When zinc-blende CdS [F-43m] is calculated with DFT-PBE (remark: doubtful), the low-frequency dielectric constant is 10.3. Experiment gives CdS (P63mc) a static permittivity of 9.5 (single crystal, surface-wave substrate). We ran DFT (LDA) on MgZnO₂ [P4/mmm] (+1% uniaxial strain along [100]) and found that its low-frequency dielectric constant is 15.4. We ran DFT-r2SCAN on HfSiC₂ [P6₃mc] (+1% biaxial strain in the (10-10) plane) and found that its low-frequency dielectric constant is 16.9. We ran DFT-PBEsol on Ba₂SnTiO₆ [Fm-3m] and found that its low-frequency dielectric constant is 30.3.